Computed values

1. Mg3In2Se6 (#166): r²SCAN+rVV10 magnetization M 0.00 μ_B/atom
2. BiAlTeCl4 (#82): r²SCAN+rVV10 magnetization M 0.00 μ_B/atom